{"compound": "Rh2Pt5", "space_group": "C2/m", "system": "(100) surface, 8.6 Å film", "method": "vdW-DF3-opt2", "electronic DOS in a window of about ±0.2 eV centered on the Fermi energy [states/eV per atom]": 1.834}
{"compound": "HfZrW2C4", "space_group": "C2/m", "method": "HSE", "electronic DOS in a window of about ±0.2 eV centered on the Fermi energy [states/eV per atom]": 0.230}